Simulation summary

decomposition of surface-bound CCHCHC(CH)CHC to surface-bound CCHCHC(C)CHC and hydrogen adatom on Rh(111) by rev-vdW-DF2 => C-H distance in the transition state (breaking bond) 1.59 Å, magnitude of the transition state's imaginary frequency (rigid slab) 788 cm-1, net Bader charge on the adsorbate in the transition state -0.83 e, zero-point correction to the forward barrier -0.13 eV
decomposition of surface-bound CH₃C(C)CH₃ to surface-bound CH₃C(C)CH₂ and hydrogen adatom on Ru(101̄1) by rev-vdW-DF2 => C-H distance in the transition state (breaking bond) 1.46 Å, magnitude of the transition state's imaginary frequency (rigid slab) 815 cm-1, net Bader charge on the adsorbate in the transition state -0.57 e, zero-point correction to the forward barrier -0.12 eV
decomposition of surface-bound CH₃C(CH)CH₂ to surface-bound CH₃C(CH)CH and hydrogen adatom on Mo(321) by rev-vdW-DF2 => C-H distance in the transition state (breaking bond) 1.46 Å, magnitude of the transition state's imaginary frequency (rigid slab) 805 cm-1, net Bader charge on the adsorbate in the transition state -1.35 e, zero-point correction to the forward barrier -0.15 eV
CH₂CC(O)CCHCHC* + O* → CHCC(O)CCHCHC* + OH* on Ir(111) by rev-vdW-DF2 (remark: close to its periodic image, so may depend on the cell's size; a much lower path may exist) => C-H distance in the transition state (breaking bond) 1.28 Å, H-O distance in the transition state (forming bond) 1.33 Å, magnitude of the transition state's imaginary frequency (rigid slab) 1249 cm-1, net Bader charge on the adsorbate in the transition state -1.26 e, zero-point correction to the forward barrier -0.15 eV